DFT results

According to r²SCAN, an O atom (bonded to 1 In, 2 Ga and 1 Zn; 2.67 Å from the defect) at an O vacancy with one H 2.9 Å away (charge -1; as H on metal; the missing O was bonded to 2 In, 1 Ga and 1 Zn; the metals nearest to the vacant site are Ga at 1.4 Å, In at 2.0 Å, In at 2.2 Å, Zn at 2.4 Å and Ga at 3.2 Å) in amorphous multicomponent oxide with In, Ga and Zn cations in a mole ratio of 3:1:1 (remark: such values missed their lab check; a learned potential made the glass; the structure isn't a minimum in HSE06; it may ionize in a larger cell; metals trap two of the electrons, and in HSE06 such forms are almost never as stable as charge +1; the sign means little, as η is near 1) has an oxygen-17 quadrupolar coupling C_Q of -2.89 MHz and a quadrupolar asymmetry of 0.97.

According to LAK on r2SCAN geometries, an O atom (bonded to 1 Ga and 2 Zn at 1.80 to 1.95 Å) in amorphous Ga-Zn-O with Ga:Zn = 1:2 (defect-free, quenched sample 7) (remark: such values missed their lab check; a learned potential made the glass) has an oxygen-17 quadrupolar coupling C_Q of 4.55 MHz.

According to LAK on r2SCAN geometries, an O atom (bonded to 1 In and 3 Ga; 3.01 Å from the defect) at an O vacancy holding one H (charge -1; as H on metal; the missing O was bonded to 2 In and 1 Ga; nearest metals Ga at 1.6 Å, In at 2.4 Å, In at 2.5 Å, Ga at 3.2 Å and Ga at 3.4 Å) in amorphous In-Ga oxide (In:Ga = 1:2) (remark: such values missed their lab check; a learned potential made the glass; metals trap two of the electrons, and in HSE06 such forms are almost never as stable as charge +1; includes a lasting rearrangement of the glass) has an oxygen-17 quadrupolar coupling C_Q of 3.53 MHz.

At the LAK on r2SCAN geometries level, an O atom (bonded to 3 Ga; 2.75 Å from the defect) at interstitial H (charge -1; as a hydroxyl; nearest metals Ga at 2.3 Å, Ga at 2.5 Å, Ga at 2.6 Å, Ga at 2.7 Å and Ga at 2.9 Å) in amorphous In-Ga-O with In:Ga = 1:5 (remark: such values missed their lab check; a learned potential made the glass; metals trap two of the electrons, and in HSE06 such forms are almost never as stable as charge +1; includes a lasting rearrangement of the glass) shows an oxygen-17 quadrupolar coupling C_Q of 6.30 MHz.

According to LAK on r2SCAN geometries, an O atom (bonded to 5 In; 2.71 Å from the defect) at interstitial H (charge -1; as H on metal; nearest metals Ga at 1.6 Å, In at 2.0 Å, In at 3.1 Å, In at 3.3 Å and In at 3.4 Å) in amorphous multicomponent oxide with In, Ga and Zn cations in a mole ratio of 4:1:1 (remark: such values missed their lab check; a learned potential made the glass; usually not the lowest form at this charge; includes a lasting rearrangement of the glass) has an oxygen-17 quadrupolar coupling C_Q of 1.48 MHz.

At the HSE06 on r2SCAN geometries level, an O atom (bonded to 2 Ga and 1 Zn; 3.34 Å from the defect) at interstitial H (charge -1; as H on metal; nearest metals In at 1.7 Å, Ga at 2.5 Å, Ga at 3.1 Å, Ga at 3.1 Å and In at 3.2 Å) in amorphous multicomponent oxide with In, Ga and Zn cations in a mole ratio of 1:2:1 (remark: such values missed their lab check; a learned potential made the glass; usually not the lowest form at this charge) shows an oxygen-17 quadrupolar coupling C_Q of 5.92 MHz.

At the HSE06 on r2SCAN geometries level, an O atom (bonded to 1 Ga and 2 Zn; 1.95 Å from the defect) at an O vacancy (charge +2; the missing O was bonded to 1 Ga and 3 Zn; nearest metals Zn at 1.7 Å, Ga at 2.3 Å, Ga at 2.6 Å, Zn at 2.8 Å and Zn at 2.8 Å) in amorphous multicomponent oxide with In, Ga and Zn cations in a mole ratio of 1:3:6 (remark: such values missed their lab check; a learned potential made the glass; includes a lasting rearrangement of the glass) shows an oxygen-17 quadrupolar coupling C_Q of 4.98 MHz.

According to r²SCAN, an O atom (neighbours Ga at 1.81 Å (which has 4 O), Ga at 1.81 Å (4 O), Zn at 2.07 Å (4 O); 3.29 Å from the defect) at an O vacancy (charge +2; the missing O was bonded to 2 Ga and 1 Zn; nearest metals Ga at 1.6 Å, Ga at 2.0 Å, Zn at 2.0 Å, Zn at 3.0 Å and Zn at 3.4 Å) in amorphous Ga-Zn-O with Ga:Zn = 1:1 (remark: such values missed their lab check; a learned potential made the glass; includes a lasting rearrangement of the glass) has an oxygen-17 quadrupolar coupling C_Q of -4.99 MHz and a quadrupolar asymmetry of 0.83.

At the LAK on r2SCAN geometries level, an O atom (bonded to 4 In; 3.12 Å from the defect) at an O vacancy holding one H (charge +1; as H on metal; the missing O was bonded to 3 In and 1 Zn; nearest metals Zn at 2.0 Å, In at 2.1 Å, In at 2.2 Å, In at 2.8 Å and In at 3.5 Å) in amorphous In-Zn-O with In:Zn = 2:1 (remark: such values missed their lab check; a learned potential made the glass) shows an oxygen-17 quadrupolar coupling C_Q of 3.45 MHz.

According to r²SCAN, an O atom (bonded to 1 In and 2 Ga; 3.91 Å from the defect) at interstitial H (charge -1; as H on metal; nearest metals Ga at 1.6 Å, In at 2.1 Å, In at 2.6 Å, In at 3.2 Å and In at 3.5 Å) in amorphous In-Ga-O with In:Ga = 2:1 (remark: such values missed their lab check; a learned potential made the glass; usually not the lowest form at this charge) has an oxygen-17 quadrupolar coupling C_Q of 3.72 MHz and a quadrupolar asymmetry of 0.35.

According to LAK on r2SCAN geometries, an O atom (neighbours Ga at 1.85 Å (which has 5 O), Ga at 1.89 Å (5 O), Zn at 2.18 Å (4 O); 2.87 Å from the defect) at an O vacancy holding one H (charge -1; as H on metal; the missing O was bonded to 1 In, 1 Ga and 1 Zn; nearest metals In at 1.8 Å, Zn at 2.1 Å, Ga at 2.3 Å, In at 3.2 Å and In at 3.3 Å) in amorphous multicomponent oxide with In, Ga and Zn cations in a mole ratio of 2:3:1 (remark: such values missed their lab check; a learned potential made the glass; it may ionize in a larger cell; metals trap two of the electrons, and in HSE06 such forms are almost never as stable as charge +1; includes a lasting rearrangement of the glass) has an oxygen-17 quadrupolar coupling C_Q of 5.75 MHz and a quadrupolar asymmetry of 0.56.

At the r²SCAN level, an O atom (bonded to 1 In and 3 Zn; to 2 In and 2 Zn without the defect; 2.67 Å from the defect) at an O vacancy holding two H (charge 0; as two H on metals; the missing O was bonded to 2 In and 1 Zn; nearest metals Zn at 1.8 Å, In at 1.9 Å, In at 2.4 Å, In at 3.1 Å and Zn at 3.6 Å) in amorphous In-Zn-O with In:Zn = 1:2 (remark: such values missed their lab check; a learned potential made the glass) shows an oxygen-17 quadrupolar coupling C_Q of -2.73 MHz and a quadrupolar asymmetry of 0.83.

According to LAK on r2SCAN geometries, an O atom (bonded to 2 In and 2 Ga at 1.94 to 2.25 Å) in amorphous In-Ga-O with In:Ga = 1:1 (defect-free, quenched sample 8) (remark: such values missed their lab check; a learned potential made the glass; the sign means little, as η is near 1) has an oxygen-17 quadrupolar coupling C_Q of -2.42 MHz.

At the HSE06 on r2SCAN geometries level, an O atom (bonded to 1 In and 3 Zn; 3.20 Å from the defect) at an O vacancy holding one H (charge -1; as H on metal; the missing O was bonded to 1 In and 2 Zn; nearest metals Zn at 1.7 Å, Zn at 1.9 Å, In at 2.1 Å, Zn at 3.3 Å and Zn at 3.5 Å) in amorphous In-Zn oxide (In:Zn = 1:1) (remark: such values missed their lab check; a learned potential made the glass; it may ionize in a larger cell; metals trap two of the electrons, and in HSE06 such forms are almost never as stable as charge +1; the sign means little, as η is near 1) shows an oxygen-17 quadrupolar coupling C_Q of 2.10 MHz.

According to r²SCAN, an O atom (bonded to 2 In and 1 Zn; 3.98 Å from the defect) at interstitial H (charge +1; as a hydroxyl; nearest metals Zn at 2.4 Å, Ga at 2.5 Å, Zn at 2.5 Å, In at 2.9 Å and In at 3.1 Å) in amorphous In-Ga-Zn oxide (In:Ga:Zn = 3:2:1) (remark: such values missed their lab check; a learned potential made the glass) has an oxygen-17 quadrupolar coupling C_Q of 4.34 MHz and a quadrupolar asymmetry of 0.32.

According to LAK on r2SCAN geometries, an O atom (bonded to 4 Zn at 1.91 to 2.24 Å) in amorphous In-Zn-O with In:Zn = 1:5 (defect-free, quenched sample 4) (remark: such values missed their lab check; a learned potential made the glass) has an oxygen-17 quadrupolar coupling C_Q of 3.54 MHz.

According to LAK on r2SCAN geometries, an O atom (bonded to 3 In and 1 Ga; 3.02 Å from the defect) at an O vacancy (charge 0; the missing O was bonded to 2 In, 1 Ga and 1 Zn; nearest metals In at 1.4 Å, Ga at 1.7 Å, In at 2.5 Å, Zn at 2.6 Å and In at 3.5 Å) in amorphous multicomponent oxide with In, Ga and Zn cations in a mole ratio of 10:1:1 (remark: such values missed their lab check; a learned potential made the glass) has an oxygen-17 quadrupolar coupling C_Q of -1.61 MHz.

According to HSE06 on r2SCAN geometries, an O atom (bonded to 1 Ga and 2 Zn; to 1 In, 1 Ga and 1 Zn without the defect; 3.29 Å from the defect) at interstitial H (charge -1; as a hydroxyl; nearest metals Zn at 2.4 Å, In at 2.5 Å, Zn at 2.7 Å, In at 2.9 Å and In at 3.0 Å) in amorphous In-Ga-Zn oxide (In:Ga:Zn = 2:1:2) (remark: such values missed their lab check; a learned potential made the glass; it may ionize in a larger cell; metals trap two of the electrons, and in HSE06 such forms are almost never as stable as charge +1) has an oxygen-17 quadrupolar coupling C_Q of 5.25 MHz.

According to r2SCAN with semicore states, an O atom (bonded to 3 Ga at 1.86 to 1.95 Å) (the higher in coupling of 2 such) in amorphous Ga-Zn-O with Ga:Zn = 2:1 (defect-free, quenched sample 5) (remark: such values missed their lab check; a learned potential made the glass) has an oxygen-17 quadrupolar coupling C_Q of 6.13 MHz.

According to LAK on r2SCAN geometries, an O atom (bonded to 2 In and 1 Zn at 1.96 to 2.16 Å) in amorphous In-Zn-O with In:Zn = 5:1 (defect-free, quenched sample 4) (remark: such values missed their lab check; a learned potential made the glass) has an oxygen-17 quadrupolar coupling C_Q of -3.62 MHz.

At the r²SCAN level, an O atom (bonded to 1 In and 2 Ga; 2.71 Å from the defect) at an O vacancy holding one H (charge +1; as H on metal; the missing O was bonded to 1 In and 2 Ga; nearest metals Ga at 2.0 Å, In at 2.1 Å, Ga at 2.2 Å, Ga at 3.1 Å and In at 3.6 Å) in amorphous In-Ga-Zn oxide (In:Ga:Zn = 1:4:1) (remark: such values missed their lab check; a learned potential made the glass) shows an oxygen-17 quadrupolar coupling C_Q of 5.19 MHz and a quadrupolar asymmetry of 0.53.

According to LAK on r2SCAN geometries, an O atom (bonded to 1 In, 2 Ga and 1 Zn at 1.93 to 2.16 Å) in amorphous multicomponent oxide with In, Ga and Zn cations in a mole ratio of 1:3:2 (defect-free, quenched sample 6) (remark: such values missed their lab check; a learned potential made the glass) has an oxygen-17 quadrupolar coupling C_Q of -2.38 MHz.

At the LAK on r2SCAN geometries level, an O atom (bonded to 1 In, 1 Ga and 2 Zn; 2.13 Å from the defect) at interstitial H (charge -1; as a hydroxyl; nearest metals Ga at 2.4 Å, Ga at 2.4 Å, Zn at 2.6 Å, Ga at 3.2 Å and Ga at 3.3 Å) in amorphous InGaZnO4 quenched at 3 K/ps (remark: such values missed their lab check; a learned potential made the glass; it may ionize in a larger cell; metals trap two of the electrons, and in HSE06 such forms are almost never as stable as charge +1) shows an oxygen-17 quadrupolar coupling C_Q of 2.15 MHz.

According to r2SCAN with semicore states, an O atom (bonded to 3 In and 1 Zn at 1.98 to 2.28 Å) in amorphous multicomponent oxide with In, Ga and Zn cations in a mole ratio of 5:1:6 (defect-free, quenched sample 7) (remark: such values missed their lab check; a learned potential made the glass) has an oxygen-17 quadrupolar coupling C_Q of -1.55 MHz.

According to r2SCAN with semicore states, an O atom (bonded to 4 Zn at 1.96 to 2.13 Å) in amorphous multicomponent oxide with In, Ga and Zn cations in a mole ratio of 1:1:4 (defect-free, quenched sample 5) (remark: such values missed their lab check; a learned potential made the glass) has an oxygen-17 quadrupolar coupling C_Q of 3.35 MHz.

At the HSE06 on r2SCAN geometries level, an O atom (bonded to 4 Zn; to 3 Zn without the defect; 3.65 Å from the defect) at interstitial H (charge +1; as a hydroxyl; nearest metals Zn at 2.3 Å, Zn at 2.5 Å, In at 2.8 Å, In at 2.8 Å and In at 3.0 Å) in amorphous In-Zn-O with In:Zn = 1:3 (remark: such values missed their lab check; a learned potential made the glass; includes a lasting rearrangement of the glass) shows an oxygen-17 quadrupolar coupling C_Q of 2.45 MHz.

According to HSE06 on r2SCAN geometries, an O atom (bonded to 4 Ga; to 3 Ga without the defect; 3.62 Å from the defect) at an O vacancy with two H 2.7 and 4.2 Å away (charge +2; as one H on metal and a hydroxyl; the missing O was bonded to 3 Ga; the metals nearest to the vacant site are Ga at 2.0 Å, Ga at 2.1 Å, Ga at 2.4 Å, Ga at 2.8 Å and Ga at 3.4 Å) in amorphous Ga-Zn-O with Ga:Zn = 5:1 (remark: such values missed their lab check; a learned potential made the glass) has an oxygen-17 quadrupolar coupling C_Q of 2.39 MHz.

At the LAK on r2SCAN geometries level, an O atom (bonded to 1 In, 1 Ga and 1 Zn; 2.79 Å from the defect) at interstitial H (charge -1; as H on metal; nearest metals Ga at 1.6 Å, In at 2.6 Å, Ga at 2.7 Å, Zn at 2.7 Å and Ga at 2.8 Å) in amorphous multicomponent oxide with In, Ga and Zn cations in a mole ratio of 2:1:1 (remark: such values missed their lab check; a learned potential made the glass; usually not the lowest form at this charge) shows an oxygen-17 quadrupolar coupling C_Q of 5.33 MHz.

At the LAK on r2SCAN geometries level, an O atom (bonded to 3 Ga at 1.88 to 2.01 Å) in glassy Ga2O3 (defect-free, quenched sample 7) (remark: such values missed their lab check; a learned potential made the glass) shows an oxygen-17 quadrupolar coupling C_Q of 4.60 MHz.

According to HSE06 on r2SCAN geometries, an O atom (bonded to 1 In, 1 Ga and 1 Zn; 2.93 Å from the defect) at interstitial H (charge -1; as H on metal; nearest metals Ga at 1.7 Å, Zn at 2.2 Å, In at 2.2 Å, Zn at 2.8 Å and In at 3.1 Å) in amorphous multicomponent oxide with In, Ga and Zn cations in a mole ratio of 1:1:2 (remark: such values missed their lab check; a learned potential made the glass; usually not the lowest form at this charge) has an oxygen-17 quadrupolar coupling C_Q of 5.19 MHz.

According to LAK on r2SCAN geometries, an O atom (bonded to 2 In and 2 Zn; 3.74 Å from the defect) at an O vacancy with one H 2.2 Å away (charge -1; as H on metal; the missing O was bonded to 1 Ga and 2 Zn; the metals nearest to the vacant site are In at 1.6 Å, In at 1.8 Å, Ga at 2.5 Å, Zn at 2.6 Å and Zn at 3.2 Å) in amorphous multicomponent oxide with In, Ga and Zn cations in a mole ratio of 2:1:3 (remark: such values missed their lab check; a learned potential made the glass; the structure isn't a minimum in HSE06; metals trap two of the electrons, and in HSE06 such forms are almost never as stable as charge +1; includes a lasting rearrangement of the glass) has an oxygen-17 quadrupolar coupling C_Q of 3.38 MHz.

At the HSE06 on r2SCAN geometries level, an O atom (bonded to 4 Zn; 3.19 Å from the defect) at interstitial H (charge -1; as H on metal; nearest metals Zn at 1.5 Å, Zn at 2.0 Å, Zn at 2.7 Å, Zn at 2.8 Å and Zn at 3.0 Å) in amorphous Ga-Zn oxide (Ga:Zn = 1:5) (remark: such values missed their lab check; a learned potential made the glass; usually not the lowest form at this charge) shows an oxygen-17 quadrupolar coupling C_Q of 2.62 MHz.